Relaxed structures from a DFT study of Pb on Al's site in ScAl7N8 (Cm)

They can include metastable forms and reference structures, such as a clean host or a free molecule. Learned potentials proposed many of the starting structures, and made any amorphous part.

A periodic cell (Al55N64PbSc8, atomic moments summing to 0.7 μB), relaxed in r2SCAN:
128
Lattice="-10.0372 -6.3218 -0.0035 10.0372 -6.3218 0.0035 0.0141 -6.3218 10.9645" pbc="T T T"
N -2.935 -9.473 0.013
Al 0.05 -9.496 0.02
N 1.976 -9.48 0
Sc 5.02 -9.448 0.005
N -2.558 -6.322 0.029
Sc -0.083 -6.322 0.004
N 2.031 -6.322 0.002
Al 5.043 -6.322 0.035
N 6.999 -6.322 0.022
N -2.936 -3.17 0.013
N 1.975 -3.165 0
Sc 5.02 -3.195 0.006
Al 0.05 -3.148 0.02
Al -2.46 -11.055 0.949
Al 2.531 -7.881 0.943
Al 2.531 -4.762 0.943
N -0.574 -10.983 0.989
Al 2.488 -11.045 0.969
Al -2.351 -7.959 0.981
N -0.493 -8.042 1.024
Al -7.55 -7.921 0.965
Al 7.577 -7.911 0.952
N 4.424 -7.795 0.995
N 4.424 -4.849 0.994
Al -2.352 -4.685 0.98
N -0.494 -4.602 1.024
N -0.574 -1.66 0.988
N -5.712 -8.008 1.137
N -5.711 -4.637 1.136
Al -4.992 -11.08 2.751
N -3.079 -11.075 2.756
N 1.909 -11.051 2.781
Al 5.063 -11.054 2.813
Al 0.013 -11.048 2.763
Al -10.025 -7.917 2.759
N -8.129 -7.914 2.777
Al -4.975 -7.911 2.811
N -3.066 -7.886 2.754
Al 0.071 -7.93 2.774
N 1.968 -7.919 2.774
Al 5.045 -7.885 2.755
N 6.958 -7.891 2.76
N -3.066 -4.758 2.754
Al 0.071 -4.713 2.774
N 1.968 -4.724 2.774
Al 2.505 -12.644 3.644
Al -2.506 -9.485 3.648
N -0.63 -9.483 3.555
N -5.637 -6.322 3.55
N 4.408 -6.322 3.556
N -0.63 -3.16 3.555
Al -2.45 -12.644 3.663
N -0.538 -12.643 3.671
Al -7.448 -9.476 3.664
N -5.531 -9.492 3.69
Al 2.589 -9.489 3.667
N 4.506 -9.473 3.692
Al 7.531 -9.48 3.651
Al -2.421 -6.322 3.66
N -0.504 -6.322 3.665
Al 2.528 -6.322 3.651
N -2.955 -12.644 5.487
Al 0.042 -12.644 5.511
N 1.996 -12.644 5.502
Sc 5.018 -12.643 5.493
N -7.973 -9.474 5.478
Al -4.97 -9.47 5.505
N -3.022 -9.481 5.502
Sc -0.003 -9.481 5.484
N 2.064 -9.492 5.481
Al 5.067 -9.495 5.508
N 7.015 -9.485 5.505
Sc 10.035 -9.485 5.487
N -2.95 -6.322 5.48
Al 0.041 -6.322 5.517
N 1.995 -6.322 5.504
Sc 5.007 -6.322 5.494
Al -2.455 -14.209 6.424
Al 2.565 -14.239 6.426
Al -2.455 -11.079 6.424
Al 7.571 -11.079 6.433
Al -7.484 -11.038 6.417
Al 2.565 -11.048 6.426
N -5.605 -10.936 6.42
N 4.432 -8.029 6.423
Al -2.466 -7.886 6.43
Al 2.554 -7.928 6.42
N -0.575 -14.133 6.466
N -0.575 -11.155 6.465
N 4.449 -10.973 6.478
N -5.588 -7.992 6.474
N -0.59 -7.806 6.468
N -0.59 -4.838 6.468
N -3.07 -14.226 8.242
Al 0.074 -14.217 8.214
N 1.97 -14.217 8.234
N -8.131 -11.055 8.215
N -3.07 -11.061 8.242
Al 0.074 -11.072 8.214
N 1.97 -11.071 8.233
Al -4.984 -11.016 8.153
Al 5.049 -11.046 8.239
N 6.961 -11.045 8.25
Al -4.988 -7.919 8.236
N -3.076 -7.921 8.246
Al 0.014 -7.894 8.224
N 1.906 -7.912 8.219
Al 5.054 -7.95 8.157
Al 0.014 -4.75 8.224
N -5.676 -12.644 8.779
N -0.533 -12.644 8.975
N -5.635 -9.497 9.024
N 4.402 -9.469 9.028
N -0.624 -6.322 9.027
Al -2.429 -15.796 9.145
N -0.518 -15.796 9.143
Al 2.517 -15.812 9.119
Al -7.524 -12.644 9.062
Al -2.391 -12.644 9.08
Al 7.529 -12.644 9.132
Al -2.429 -9.492 9.145
N -0.519 -9.492 9.143
Al 2.517 -9.476 9.118
Al 2.573 -12.644 9.152
N 4.5 -12.644 9.154
N -7.92 -12.644 10.945
Pb -4.911 -12.645 10.924
Sc 0.022 -6.322 10.954

A periodic cell (Al27N32PbSc4, charge +1), relaxed in HSE06 with forces of up to 0.15 eV/Å left:
64
Lattice="-5.0116 6.3218 5.4805 5.0116 6.3218 -5.4805 -5.0257 6.3218 -5.484" pbc="T T T"
Al 0.018 11.046 -8.188
N -0.639 9.469 -7.406
Al -2.524 9.476 -7.325
Al -2.454 12.641 -7.305
N -0.542 12.642 -7.296
Al -2.524 15.807 -7.326
Pb 0.027 6.322 -5.476
N 2.208 6.32 -5.467
Al -4.986 9.478 -5.466
N -3.052 9.496 -5.476
Sc -0.006 9.533 -5.484
N 2.055 9.462 -5.476
N -2.98 12.641 -5.488
Al -4.986 15.805 -5.466
N -3.052 15.788 -5.476
Al -2.479 14.2 -4.55
Al -2.557 7.92 -4.514
N -5.547 7.995 -4.48
Al 2.624 7.957 -4.505
N -5.616 10.958 -4.534
Al -2.478 11.083 -4.55
N -0.599 11.164 -4.5
N -5.616 14.327 -4.533
N -5.546 17.288 -4.48
N -0.674 7.963 -4.389
Al -4.991 10.999 -2.8
Al -4.991 14.285 -2.799
N -3.098 4.719 -2.693
Al 0.031 4.731 -2.668
N 1.936 4.753 -2.731
Al -4.993 7.917 -2.708
N -3.098 7.921 -2.694
Al 0.031 7.91 -2.667
N 1.936 7.886 -2.731
N -3.086 11.056 -2.727
Al 0.028 11.073 -2.748
N -3.085 14.228 -2.727
N -5.619 12.642 -2.033
N -0.577 12.642 -1.95
N -0.619 6.32 -1.933
N -5.652 9.493 -1.926
Al -7.54 12.643 -1.879
Al -2.437 12.642 -1.899
Al -2.441 3.15 -1.819
N -0.53 3.137 -1.808
Al -2.513 6.321 -1.838
Al -2.442 9.49 -1.819
N -0.531 9.504 -1.808
Al -4.986 6.32 0.026
N -3.032 6.32 0.017
Sc -0.015 6.321 0.002
Sc -5.018 9.428 -0.004
N -2.957 9.501 0.005
N -7.947 12.642 -0.009
Sc -0.013 12.642 -0.002
Al -2.468 4.721 0.934
Al -2.468 7.919 0.933
N -5.611 7.798 0.98
Al -7.568 11.042 0.967
Al -2.386 11.006 0.975
N -5.685 10.999 1.091
N -3.089 4.735 2.738
Al -4.984 7.89 2.733
N -3.089 7.905 2.737

A periodic cell (Al27N32PbSc4, net moment 1 μB), relaxed in HSE06:
64
Lattice="-5.0116 6.3218 5.4805 5.0116 6.3218 -5.4805 -5.0257 6.3218 -5.484" pbc="T T T"
Al 0.025 11.039 -8.169
N -0.645 9.461 -7.405
Al -2.526 9.475 -7.325
Al -2.46 12.642 -7.304
N -0.549 12.642 -7.293
Al -2.526 15.809 -7.325
N 2.44 6.32 -5.457
Al -4.975 9.474 -5.469
N -3.054 9.499 -5.481
Sc -0.013 9.489 -5.473
N 2.057 9.45 -5.468
Sc -5.042 12.642 -5.462
N -2.979 12.642 -5.485
Al -4.975 15.811 -5.469
N -3.054 15.785 -5.481
N -5.618 10.94 -4.554
Al -2.475 11.078 -4.553
Al -2.475 14.206 -4.553
N -5.618 14.344 -4.554
Al -2.575 7.913 -4.508
Al 2.656 7.949 -4.502
N -5.511 8.017 -4.454
N -0.597 11.156 -4.519
N -5.511 17.266 -4.454
N -0.724 7.995 -4.338
Al -5.007 11.012 -2.81
Al 0.026 11.064 -2.764
Al -5.007 14.272 -2.81
N -3.101 4.721 -2.669
Al 0.022 4.725 -2.662
N 1.937 4.753 -2.729
Al -4.987 7.923 -2.689
N -3.101 7.919 -2.669
Al 0.022 7.915 -2.662
N 1.937 7.887 -2.729
N -3.086 11.058 -2.732
N -3.086 14.226 -2.732
N -5.698 12.642 -2.178
N -0.554 12.642 -1.994
N -0.614 6.32 -1.913
N -5.656 9.501 -1.924
Al -7.561 12.642 -1.894
Al -2.418 12.642 -1.889
Al -2.444 3.143 -1.811
N -0.534 3.123 -1.796
Al -2.508 6.32 -1.825
Al -2.444 9.497 -1.811
N -0.534 9.517 -1.796
Al -4.987 6.32 0.025
N -3.033 6.32 0.026
Sc -5.025 9.473 0.008
N -2.955 9.512 0.013
N -7.981 12.642 -0.016
Pb -4.954 12.642 -0.033
Sc -0.091 12.642 -0.005
Al -2.467 4.713 0.933
Al -2.467 7.927 0.933
N -5.608 7.806 0.961
Al -7.587 11.049 0.973
Al -2.355 11.013 0.978
N -5.736 10.967 1.142
N -3.102 4.719 2.727
Al -4.985 7.898 2.717
N -3.102 7.921 2.727

A periodic cell (Al27N32PbSc4, charge -1), relaxed in HSE06 with forces of up to 0.23 eV/Å left:
64
Lattice="-5.0116 6.3218 5.4805 5.0116 6.3218 -5.4805 -5.0257 6.3218 -5.484" pbc="T T T"
Al 0.022 11.037 -8.163
N -0.651 9.453 -7.415
Al -2.529 9.476 -7.338
Al -2.472 12.643 -7.31
N -0.56 12.642 -7.295
Al -2.528 15.808 -7.338
N 2.586 6.322 -5.469
N 2.054 9.436 -5.473
Al -4.969 9.46 -5.484
N -3.058 9.502 -5.499
Sc -0.024 9.46 -5.471
N -2.993 12.642 -5.491
Al -4.97 15.824 -5.486
N -3.059 15.781 -5.499
Sc -5.06 12.642 -5.436
N -5.623 10.91 -4.588
Al -2.477 11.074 -4.564
Al -2.477 14.211 -4.564
N -5.623 14.375 -4.589
Al -2.583 7.914 -4.511
Al 2.68 7.934 -4.517
N -0.6 11.154 -4.545
N -5.48 8.024 -4.446
N -5.48 17.26 -4.446
N -0.762 8.039 -4.306
Al -5.029 11.027 -2.835
Al 0.019 11.059 -2.788
Al -5.028 14.258 -2.837
N -3.111 4.724 -2.656
Al 0.01 4.717 -2.666
N 1.935 4.758 -2.743
Al -4.989 7.926 -2.683
N -3.11 7.917 -2.657
Al 0.01 7.922 -2.668
N 1.934 7.883 -2.742
N -3.092 11.06 -2.743
N -3.092 14.226 -2.742
N -5.757 12.644 -2.321
N -0.542 12.642 -2.039
N -0.608 6.32 -1.9
N -5.662 9.51 -1.934
Al -7.562 12.642 -1.933
Al -2.407 12.642 -1.884
Al -2.444 3.139 -1.818
N -0.537 3.106 -1.793
Al -2.503 6.321 -1.826
Al -2.445 9.502 -1.818
N -0.537 9.533 -1.796
Al -4.986 6.321 0.015
N -3.032 6.321 0.024
Sc -5.035 9.503 0.01
N -2.957 9.527 0.006
N -7.974 12.641 -0.036
Pb -4.981 12.634 -0.049
Sc -0.132 12.643 -0.024
Al -2.466 4.703 0.926
N -5.611 7.808 0.936
Al -2.466 7.938 0.926
Al -7.596 11.047 0.971
Al -2.331 11.03 0.962
N -5.779 10.915 1.181
N -3.119 4.701 2.708
Al -4.993 7.903 2.693
N -3.119 7.939 2.708

A periodic cell (Al27N32PbSc4, charge -2, net moment 1 μB), relaxed in HSE06:
64
Lattice="-5.0116 6.3218 5.4805 5.0116 6.3218 -5.4805 -5.0257 6.3218 -5.484" pbc="T T T"
Al -0.001 11.047 -8.137
N -0.684 9.475 -7.409
Al -2.548 9.48 -7.328
Al -2.492 12.643 -7.286
N -0.583 12.643 -7.273
Al -2.548 15.805 -7.328
N 2.591 6.32 -5.479
Sc -0.034 9.343 -5.462
Al -4.975 9.435 -5.47
N 2.056 9.439 -5.458
N -3.066 9.484 -5.487
N -2.998 12.643 -5.464
N -3.065 15.802 -5.486
Al -4.974 15.851 -5.469
Sc -5.076 12.643 -5.334
N -5.627 10.865 -4.574
Al -2.465 11.057 -4.567
N -0.59 11.124 -4.564
Al -2.465 14.229 -4.567
N -5.626 14.42 -4.575
Al -2.593 7.892 -4.484
Al 2.659 7.927 -4.513
N -5.493 7.998 -4.428
N -5.493 17.287 -4.428
N -0.81 8.019 -4.215
Al -5.037 11.002 -2.81
N -3.087 11.049 -2.752
Al 0.003 11.047 -2.802
N -3.087 14.236 -2.751
Al -5.037 14.283 -2.81
N 1.918 4.765 -2.726
Al -5.012 7.917 -2.657
N 1.918 7.877 -2.726
N -3.137 4.736 -2.624
Al -0.009 4.738 -2.621
N -3.138 7.906 -2.623
Al -0.009 7.904 -2.621
N -5.807 12.643 -2.48
N -0.551 12.643 -2.059
N -5.696 9.488 -1.929
Al -7.574 12.643 -1.948
Al -2.409 12.642 -1.902
Al -2.456 3.144 -1.802
N -0.548 3.098 -1.774
Al -2.506 6.321 -1.786
N -0.612 6.321 -1.805
Al -2.455 9.498 -1.803
N -0.547 9.545 -1.773
Pb -4.906 12.643 -0.209
Al -4.993 6.321 0.032
N -2.956 9.524 0.022
Sc -5.046 9.621 0.018
N -7.994 12.643 -0.048
Sc -0.136 12.643 -0.033
N -3.035 6.321 0.057
Al -2.47 4.693 0.943
N -5.602 7.84 0.917
Al -2.47 7.949 0.943
Al -2.353 11.036 0.968
Al -7.604 11.073 0.996
N -5.819 10.949 1.263
N -3.139 4.694 2.717
Al -5.008 7.917 2.678
N -3.139 7.948 2.717

A periodic cell (Al27N32PbSc4, charge -3), relaxed in HSE06 with forces of up to 0.14 eV/Å left:
64
Lattice="-5.0116 6.3218 5.4805 5.0116 6.3218 -5.4805 -5.0257 6.3218 -5.484" pbc="T T T"
Al -0.007 11.054 -8.123
N -0.7 9.493 -7.414
Al -2.554 9.484 -7.333
Al -2.503 12.641 -7.276
N -0.597 12.638 -7.265
Al -2.556 15.799 -7.33
Sc -0.039 9.247 -5.457
Al -4.98 9.419 -5.465
N 2.064 9.435 -5.455
N -3.078 9.476 -5.501
N -3.001 12.641 -5.454
N -3.055 15.816 -5.481
Al -4.961 15.876 -5.455
Sc -5.085 12.637 -5.253
N -5.621 10.83 -4.554
Al -2.439 11.037 -4.587
N -0.568 11.117 -4.591
Al -2.451 14.236 -4.574
N -5.615 14.455 -4.572
Al -2.604 7.895 -4.47
Al 2.642 7.911 -4.526
N -5.498 7.972 -4.432
N -5.493 17.31 -4.417
N -0.874 8.107 -4.117
Al -5.029 10.989 -2.762
N -3.058 11.031 -2.782
Al 0 11.037 -2.825
N -3.08 14.234 -2.759
Al -5.041 14.303 -2.794
N 1.913 4.771 -2.728
Al -5.031 7.901 -2.653
N 1.907 7.867 -2.727
N -3.144 4.739 -2.612
Al -0.012 4.751 -2.597
N -3.166 7.892 -2.601
Al -0.018 7.905 -2.587
N -5.831 12.652 -2.619
N -0.541 12.644 -2.085
Al -7.567 12.647 -1.968
N -5.721 9.453 -1.94
Al -2.393 12.627 -1.931
Al -2.457 3.142 -1.798
N -0.551 3.092 -1.769
Al -2.5 6.321 -1.77
Al -2.441 9.488 -1.811
N -0.606 6.323 -1.749
N -0.533 9.565 -1.743
Pb -4.864 12.594 -0.335
N -7.992 12.648 -0.061
Sc -0.134 12.637 -0.052
Al -4.988 6.326 0.035
N -2.947 9.519 0.018
Sc -5.042 9.701 -0.001
N -2.414 12.633 -0.026
N -3.025 6.32 0.071
N -5.593 7.859 0.9
Al -2.458 7.956 0.945
Al -2.462 4.681 0.951
Al -2.358 11.035 0.956
Al -7.589 11.091 1.006
N -5.822 10.974 1.303
N -3.143 4.69 2.72
Al -5.011 7.927 2.659
N -3.145 7.956 2.713

A periodic cell (Al27N32PbSc4, charge -5), relaxed in HSE06 with forces of up to 0.21 eV/Å left:
64
Lattice="-5.0116 6.3218 5.4805 5.0116 6.3218 -5.4805 -5.0257 6.3218 -5.484" pbc="T T T"
Al -0.038 11.035 -8.12
N -0.68 9.453 -7.392
Al -2.538 9.458 -7.324
Al -2.496 12.631 -7.265
N -0.606 12.632 -7.265
Al -2.54 15.809 -7.319
Pb 0.385 6.309 -5.456
Sc 0.025 9.23 -5.465
Al -4.985 9.406 -5.474
N -3.108 9.474 -5.527
N 2.135 9.456 -5.484
N -3.105 15.792 -5.519
Al -4.985 15.862 -5.467
N -2.989 12.631 -5.443
Sc -5.087 12.633 -5.261
Al 2.629 7.889 -4.552
N -5.575 10.817 -4.554
Al -2.41 10.995 -4.598
N -0.535 11.115 -4.628
Al -2.413 14.265 -4.598
Al -2.653 7.911 -4.479
N -5.572 14.448 -4.55
N -5.481 7.964 -4.42
N -5.487 17.306 -4.419
N -1.016 8.373 -4.044
Al 0.015 11.014 -2.851
N -3.034 11.012 -2.793
N -3.036 14.249 -2.791
N 1.965 4.742 -2.706
Al 0.026 4.763 -2.694
Al 0.031 7.857 -2.701
N 1.971 7.88 -2.703
Al -4.997 11.031 -2.748
N -5.876 12.63 -2.742
Al -4.999 14.231 -2.744
N -3.194 4.751 -2.591
Al -5.051 7.908 -2.639
N -3.2 7.861 -2.591
N -0.51 12.632 -2.142
Al -7.523 12.633 -1.967
Al -2.388 12.631 -1.966
Al -2.393 3.169 -1.856
Al -2.378 9.441 -1.872
N -5.693 9.493 -1.912
N -0.501 3.074 -1.762
Al -2.5 6.309 -1.787
N -0.6 6.312 -1.804
N -0.489 9.55 -1.754
N -7.974 12.634 -0.051
N -2.258 12.64 -0.112
Sc -0.142 12.632 -0.081
Al -4.948 6.313 0.011
N -2.869 9.484 -0.012
Sc -4.978 9.715 0.01
N -2.983 6.31 0.061
N -5.549 7.834 0.854
Al -2.39 11.058 0.92
Al -2.407 4.688 0.961
Al -2.405 7.936 0.958
Al -7.66 11.032 1.002
N -6.006 10.613 1.41
Al -4.998 7.928 2.629
N -3.132 4.676 2.711
N -3.132 7.947 2.708

A periodic cell (Al27N32PbSc4, charge -4, net moment 1 μB), relaxed in HSE06:
64
Lattice="-5.0116 6.3218 5.4805 5.0116 6.3218 -5.4805 -5.0257 6.3218 -5.484" pbc="T T T"
Al -0.037 11.046 -8.12
N -0.703 9.473 -7.4
Al -2.559 9.475 -7.327
Al -2.51 12.642 -7.283
N -0.615 12.642 -7.267
Al -2.559 15.81 -7.325
Sc -0.007 9.251 -5.465
Al -4.998 9.431 -5.458
N -3.111 9.489 -5.513
N 2.104 9.463 -5.469
N -2.997 12.642 -5.458
N -3.105 15.797 -5.507
Al -4.993 15.856 -5.455
Sc -5.078 12.641 -5.296
Al -2.432 11.022 -4.594
N -0.559 11.12 -4.606
Al -2.435 14.258 -4.592
Al -2.653 7.913 -4.474
Al 2.629 7.911 -4.547
N -5.603 10.857 -4.543
N -5.602 14.428 -4.546
N -5.499 7.986 -4.418
N -5.499 17.299 -4.416
N -0.966 8.255 -4.093
N -3.051 11.028 -2.786
Al 0.002 11.031 -2.835
Al -5.019 14.261 -2.753
N -3.055 14.253 -2.782
N 1.922 4.761 -2.729
N 1.922 7.88 -2.727
Al -5.015 11.026 -2.746
Al -0.012 4.745 -2.645
N -3.189 4.751 -2.593
Al -5.051 7.916 -2.641
N -3.194 7.885 -2.591
Al -0.011 7.899 -2.646
N -5.849 12.644 -2.569
N -0.526 12.643 -2.113
Al -2.39 12.639 -1.954
N -5.716 9.489 -1.921
Al -7.561 12.644 -1.94
N -0.533 3.088 -1.755
Al -2.432 3.165 -1.828
Al -2.517 6.32 -1.781
N -0.615 6.322 -1.8
Al -2.424 9.471 -1.835
N -0.526 9.557 -1.748
Pb -4.708 12.636 -0.129
N -2.304 12.643 -0.074
Sc -0.15 12.642 -0.06
Al -4.978 6.322 0.023
N -2.904 9.497 0.007
Sc -5.014 9.709 0.01
N -8.002 12.644 -0.039
N -3.015 6.32 0.066
N -5.575 7.847 0.877
Al -2.381 11.05 0.93
Al -2.443 4.697 0.958
Al -2.442 7.943 0.956
Al -7.659 11.054 1.006
N -5.96 10.744 1.368
Al -5.01 7.932 2.647
N -3.144 4.69 2.717
N -3.145 7.952 2.715

A periodic cell (Al27N32PbSc4, charge +1), relaxed in DD-RSH-CAM with forces of up to 0.16 eV/Å left:
64
Lattice="-5.0116 6.3218 5.4805 5.0116 6.3218 -5.4805 -5.0257 6.3218 -5.484" pbc="T T T"
Al 0.018 11.045 -8.191
N -0.64 9.47 -7.407
Al -2.524 9.476 -7.326
Al -2.452 12.641 -7.305
N -0.541 12.642 -7.297
Al -2.524 15.807 -7.327
Pb 0.023 6.323 -5.475
N 2.202 6.32 -5.466
Al -4.987 9.479 -5.463
N -3.052 9.496 -5.475
Sc -0.005 9.535 -5.483
N 2.057 9.463 -5.476
N -2.978 12.641 -5.489
Al -4.986 15.805 -5.463
N -3.051 15.788 -5.475
Al -2.553 7.92 -4.514
N -5.55 7.996 -4.48
Al 2.624 7.957 -4.506
N -5.615 10.958 -4.533
Al -2.476 11.084 -4.549
N -0.598 11.166 -4.499
Al -2.477 14.199 -4.55
N -5.616 14.327 -4.532
N -5.549 17.287 -4.48
N -0.673 7.965 -4.39
Al -4.992 10.998 -2.8
Al -4.992 14.286 -2.8
N -3.099 4.719 -2.694
Al 0.029 4.731 -2.67
N 1.935 4.752 -2.732
Al -4.994 7.918 -2.71
N -3.099 7.921 -2.695
Al 0.029 7.91 -2.669
N 1.935 7.886 -2.731
N -3.087 11.056 -2.727
Al 0.027 11.075 -2.747
N -3.086 14.228 -2.727
N -5.619 12.642 -2.031
N -0.62 6.32 -1.935
N -5.652 9.493 -1.926
Al -7.537 12.643 -1.88
Al -2.438 12.642 -1.898
N -0.579 12.642 -1.95
N -0.529 3.137 -1.807
Al -2.439 3.15 -1.82
Al -2.513 6.321 -1.839
Al -2.44 9.49 -1.819
N -0.53 9.504 -1.807
Al -4.987 6.32 0.028
N -3.031 6.32 0.017
Sc -0.014 6.321 0.001
Sc -5.017 9.425 -0.003
N -2.955 9.5 0.005
N -7.947 12.642 -0.008
Sc -0.015 12.642 -0.002
Al -2.465 4.72 0.936
Al -2.465 7.919 0.935
N -5.611 7.796 0.982
Al -7.564 11.042 0.968
Al -2.387 11.005 0.974
N -5.684 10.998 1.089
N -3.09 4.736 2.738
Al -4.984 7.887 2.733
N -3.09 7.905 2.737

A periodic cell (Al27N32PbSc4, net moment 1 μB), relaxed in DD-RSH-CAM:
64
Lattice="-5.0116 6.3218 5.4805 5.0116 6.3218 -5.4805 -5.0257 6.3218 -5.484" pbc="T T T"
Al 0.025 11.037 -8.172
N -0.646 9.461 -7.405
Al -2.527 9.475 -7.325
Al -2.459 12.642 -7.305
N -0.548 12.642 -7.294
Al -2.527 15.809 -7.325
N 2.443 6.32 -5.454
Al -4.976 9.474 -5.467
N -3.054 9.499 -5.48
Sc -0.012 9.49 -5.473
N 2.058 9.451 -5.467
Sc -5.041 12.642 -5.464
N -2.977 12.642 -5.486
Al -4.976 15.81 -5.467
N -3.054 15.785 -5.48
N -5.617 10.94 -4.553
Al -2.473 11.079 -4.553
Al -2.473 14.205 -4.553
N -5.617 14.344 -4.553
Al -2.572 7.914 -4.507
Al 2.657 7.95 -4.502
N -5.513 8.019 -4.454
N -0.596 11.156 -4.518
N -5.513 17.265 -4.454
N -0.723 7.993 -4.338
Al -5.008 11.011 -2.812
Al 0.026 11.067 -2.763
Al -5.008 14.273 -2.812
N -3.102 4.721 -2.67
Al 0.02 4.726 -2.664
N 1.936 4.753 -2.729
Al -4.987 7.925 -2.692
N -3.102 7.92 -2.67
Al 0.02 7.915 -2.664
N 1.936 7.887 -2.729
N -3.086 11.058 -2.732
N -3.086 14.226 -2.732
N -5.702 12.642 -2.183
N -0.556 12.642 -1.993
N -0.617 6.32 -1.914
N -5.658 9.501 -1.924
Al -7.561 12.642 -1.896
Al -2.418 12.642 -1.887
Al -2.442 3.143 -1.811
N -0.534 3.124 -1.795
Al -2.51 6.32 -1.826
Al -2.443 9.497 -1.811
N -0.534 9.517 -1.795
Al -4.989 6.32 0.027
N -3.033 6.32 0.026
Sc -5.024 9.472 0.008
N -2.954 9.511 0.013
N -7.979 12.642 -0.015
Pb -4.959 12.642 -0.033
Sc -0.092 12.642 -0.004
Al -2.464 4.713 0.934
Al -2.464 7.928 0.934
N -5.608 7.806 0.963
Al -7.583 11.049 0.974
Al -2.354 11.012 0.979
N -5.734 10.969 1.142
N -3.104 4.72 2.726
Al -4.986 7.895 2.717
N -3.104 7.921 2.726

A periodic cell (Al27N32PbSc4, charge -1), relaxed in DD-RSH-CAM:
64
Lattice="-5.0116 6.3218 5.4805 5.0116 6.3218 -5.4805 -5.0257 6.3218 -5.484" pbc="T T T"
Al 0.022 11.031 -8.167
N -0.655 9.451 -7.412
Al -2.532 9.476 -7.339
Al -2.471 12.642 -7.312
N -0.559 12.642 -7.299
Al -2.532 15.809 -7.339
N 2.619 6.321 -5.464
N 2.055 9.436 -5.472
Al -4.969 9.462 -5.481
N -3.058 9.503 -5.497
Sc -0.021 9.458 -5.472
N -2.989 12.642 -5.491
Al -4.97 15.822 -5.483
N -3.059 15.781 -5.497
Sc -5.057 12.642 -5.445
N -5.621 10.913 -4.588
Al -2.475 11.076 -4.563
Al -2.476 14.208 -4.564
N -5.621 14.372 -4.589
Al -2.583 7.915 -4.508
Al 2.684 7.933 -4.517
N -0.6 11.153 -4.544
N -5.481 8.029 -4.445
N -5.481 17.256 -4.446
N -0.765 8.032 -4.306
Al -5.032 11.03 -2.835
Al 0.019 11.062 -2.787
Al -5.032 14.256 -2.836
N -3.113 4.723 -2.655
Al 0.005 4.718 -2.667
N 1.932 4.756 -2.741
Al -4.988 7.932 -2.686
N -3.111 7.918 -2.657
Al 0.006 7.921 -2.669
N 1.933 7.884 -2.741
N -3.092 11.062 -2.744
N -3.092 14.223 -2.744
N -5.766 12.643 -2.328
N -0.541 12.642 -2.037
N -0.616 6.32 -1.904
N -5.667 9.512 -1.931
Al -7.562 12.642 -1.94
Al -2.405 12.643 -1.878
Al -2.448 3.136 -1.816
N -0.54 3.107 -1.792
Al -2.509 6.32 -1.824
Al -2.448 9.505 -1.816
N -0.541 9.533 -1.795
Pb -4.969 12.638 -0.055
Al -4.99 6.32 0.016
N -3.033 6.32 0.026
Sc -5.033 9.504 0.01
N -2.956 9.527 0.008
N -7.964 12.641 -0.036
Sc -0.124 12.643 -0.02
Al -2.463 4.701 0.925
N -5.611 7.809 0.936
Al -2.463 7.94 0.925
Al -7.597 11.045 0.974
Al -2.328 11.031 0.963
N -5.782 10.923 1.18
N -3.122 4.702 2.705
Al -4.993 7.9 2.694
N -3.122 7.939 2.705

A periodic cell (Al27N32PbSc4, charge -2, net moment 1 μB), relaxed in DD-RSH-CAM:
64
Lattice="-5.0116 6.3218 5.4805 5.0116 6.3218 -5.4805 -5.0257 6.3218 -5.484" pbc="T T T"
Al -0.001 11.044 -8.141
N -0.686 9.475 -7.41
Al -2.549 9.48 -7.329
Al -2.49 12.643 -7.288
N -0.582 12.643 -7.275
Al -2.549 15.805 -7.328
N 2.598 6.32 -5.476
Sc -0.032 9.35 -5.463
Al -4.976 9.438 -5.466
N 2.057 9.441 -5.458
N -3.067 9.486 -5.487
N -2.996 12.643 -5.466
Al -4.975 15.848 -5.466
N -3.066 15.8 -5.486
Sc -5.074 12.643 -5.343
N -5.625 10.869 -4.574
Al -2.464 11.059 -4.566
N -0.591 11.126 -4.561
Al -2.464 14.227 -4.566
N -5.625 14.417 -4.574
Al -2.589 7.896 -4.482
Al 2.661 7.928 -4.514
N -5.495 8.002 -4.429
N -5.495 17.283 -4.428
N -0.81 8.024 -4.216
Al -5.039 11.005 -2.81
Al 0.004 11.05 -2.8
N -3.087 11.05 -2.752
N -3.087 14.235 -2.751
Al -5.04 14.281 -2.811
N 1.916 4.764 -2.726
Al -5.013 7.919 -2.661
N 1.916 7.878 -2.726
N -3.14 4.735 -2.625
Al -0.012 4.736 -2.625
N -3.14 7.907 -2.624
Al -0.012 7.906 -2.624
N -5.809 12.643 -2.478
N -0.551 12.643 -2.057
Al -7.573 12.643 -1.951
N -5.697 9.488 -1.93
Al -2.407 12.643 -1.899
Al -2.454 3.143 -1.802
N -0.547 3.097 -1.771
Al -2.51 6.321 -1.787
N -0.617 6.321 -1.812
Al -2.453 9.498 -1.802
N -0.546 9.545 -1.771
Pb -4.911 12.643 -0.205
Al -4.996 6.321 0.033
N -2.954 9.522 0.022
Sc -5.044 9.614 0.017
N -7.991 12.643 -0.045
Sc -0.138 12.643 -0.029
N -3.036 6.321 0.056
Al -2.467 4.693 0.943
N -5.602 7.838 0.92
Al -2.466 7.949 0.944
Al -2.35 11.035 0.967
Al -7.6 11.069 0.998
N -5.82 10.944 1.262
N -3.14 4.694 2.716
Al -5.008 7.914 2.681
N -3.14 7.948 2.716
